Computed values

Task: estimate the HISS+SOC result for LaRuIn5 in P4/mmm.
Answer: theoretical band gap 0.00 eV